Calculated properties

freestanding (111)-oriented HfO2 thin film 3 cation layers thick, cut from the ferroelectric orthorhombic Pca2_1 phase, polar c axis, 4 O replaced with F (2 F per O) on each face of a 45 Å² surface cell; r2SCAN+rVV10 (remark: not checked against measurements; it may have no barrier to the lower form; only metastable); mean bond length of F bound to 1 cation (at the polarization's positive face) 1.88 Å; mean Bader charge of F bound to 1 cation (at the polarization's positive face) -0.65 e; mean bond length of F bound to 2 cations (at the polarization's positive face) 2.16 Å; mean Bader charge of F bound to 2 cations (at the polarization's positive face) -0.75 e; mean bond length of F bound to 3 cations (at the polarization's positive face) 2.21 Å; mean Bader charge of F bound to 3 cations (at the polarization's positive face) -0.78 e
freestanding (101)-oriented Hf0.5Zr0.5O2 thin film 8 cation layers thick, cut from the ferroelectric orthorhombic Pca2_1 phase, P ∥ c, alternating Hf/Zr planes, 1 HF(ads)/37 Å² on each face; r2SCAN+rVV10 (remark: not checked against measurements; it may have no barrier to the lower form; only metastable); mean bond length of F bound to 1 cation (at the polarization's positive face) 1.95 Å; mean Bader charge of F bound to 1 cation (at the polarization's positive face) -0.74 e; mean bond length of O bound to 3 cations (at the polarization's positive face) 2.12 Å; mean Bader charge of O bound to 3 cations (at the polarization's positive face) -1.30 e; mean bond length of OH bound to 2 cations (at the polarization's positive face) 2.20 Å; mean Bader charge of OH bound to 2 cations (at the polarization's positive face) -0.69 e